First-principles data

compound & space group & system & functional & remark & result \\
\hline
LaSnF$_{7}$ & P2$_{1}$/c & - & r²SCAN & - & cell volume per atom 16 Å³ per atom \\
F & Cmce & (101) slab & r2SCAN+rVV10 & - & surface energy 0.1 J m-2 \\
NaBaAs & P-62m & (10-10) surface & r²SCAN & - & surface energy 0.6 J m-2 \\
OsO$_{2}$ & P4$_{2}$/mnm & - & derived from r2SCAN and from the RPA on formation and cohesion (on r2SCAN's orbitals) & - & abs(ΔE$_{f}$(RPA) − ΔE$_{f}$(DFT)) 0.108 eV atom⁻¹ \\
Sb2OSe2 & C2/m & - & G0W0 from r2SCAN (with r2SCAN's spin-orbit coupling added) & - & theoretical direct bandgap E$_{g}$,dir (G0W0 with SOC) 1.43 eV; theoretical E$_{g}$,dir − E$_{g}$ (G0W0+SOC) 0.04 eV \\
WAl & P4/nmm & - & r²SCAN & - & cell volume per atom 15 Å³ per atom \\
Mn$_{2}$VO$_{3}$(PO$_{4}$) & Cm & - & derived from the RPA on the spins' coupling (on r2SCAN+U's orbitals) & too small to rank the orders & RPA energy of the ferromagnetic state relative to the most stable antiparallel order 1.7 meV per magnetic atom \\
Mg$_{3}$SbN & Pm-3m & - & r²SCAN & - & cell volume per atom 16 Å³ per atom \\
Rb$_{6}$Si$_{2}$O$_{7}$ & P2$_{1}$/c & - & G0W0 from r2SCAN & - & theoretical smallest vertical QP gap minus fundamental QP gap (G₀W₀ without e–h interaction) 0.00 eV \\
NaAl(PO$_{4}$)F & C2/c & - & derived from diffusion Monte Carlo on cohesion (with LDA's fixed nodes) and from the RPA on formation and cohesion (on r2SCAN's orbitals) & - & RPA underestimation of the cohesive energy 0.27 eV atom⁻¹ \\
Mg4TeSe3 & P-43m & - & r2SCAN+rVV10 & - & formation energy -1.3 eV atom⁻¹ \\
BaCaSi & Pnma & - & HSE & - & theoretical smallest direct gap 0.64 eV \\